## Co<sub>2</sub>NiAg (space group I4/mmm)
HSE06 hybrid DFT results
electronic DOS in a window of about ±0.2 eV centered on the Fermi energy: 0.403 states/eV per atom
near-E<sub>F</sub> spin polarization: -49.94 %
largest local spin magnetic moment μ<sub>spin</sub>: 2.132 Bohr magnetons

## Hf<sub>3</sub>Ni<sub>2</sub>Zn<sub>9</sub> (space group Immm)
PET-OMat-S (machine-learned potential) results
bulk modulus B<sub>0</sub>: 115 GPa